Simulation summary

Crystal & Space group & System & Functional & Lattice thermal conductivity [W/(m K)] & Isotopically pure lattice thermal conductivity [W/(m K)] & Lattice thermal conductivity in 100 nm grains [W/(m K)] & Lattice thermal diffusivity [mm²/s] & Isochoric heat capacity [MJ/(m³ K)] & Heat capacity weighted anharmonic linewidth percent of frequency \\
\hline
ordered In$_{0.25}$Ga$_{0.75}$N & Cm, No. 8 & at 600 K & r2SCAN & 34 & 35 & 16 & 11 & 3.05 & 0.69 \\